First-principles data

At the Boltzmann equation in r2SCAN+rVV10 level, BaSn2P2 [R-3m, #166] shows a mean fractional phonon linewidth at room temperature from r²SCAN Boltzmann transport calculations of 0.75 %.
According to DFT-r2SCAN, NbBO4 [I41/amd] has a lattice thermal conductivity along the a axis at room temperature from the Boltzmann transport equation with r2SCAN of 34.53 W/(m K), a lattice thermal conductivity along the b axis at room temperature (BTE, r2SCAN) of 34.53 W/(m K), a κL along c at room temperature (r2SCAN-BTE) of 46.15 W/(m K), a phonon mean free path at which the normalized cumulative κL reaches 0.5 (BTE with r2SCAN, T = 300 K) of 109.0 nm, an average LTC at room temperature excluding isotope scattering, from r2SCAN Boltzmann transport calculations of 38.58 W/(m K) and a Γ_4ph/Γ_total of heat-carrying phonons at room temperature (r2SCAN, BTE) of 2.4 %.
According to r2SCAN+U, ZnFeRhO4 [Imma, #74] has a largest site-resolved magnetic moment of 4.00 μB, a net magnetization of 0.00 T and an energetic preference for ferromagnetism over the lowest-lying alternative ordering of -6 meV per magnetic atom.
At the r2SCAN+DMFT at 600 K with no U on the anions and a fixed double counting, paramagnetic, from the conductivity under 0.5 eV level, Zr5CoSb3 [P63/mcm] shows a DMFT plasma frequency from the optical conductivity below 0.5 eV of 3.95 eV.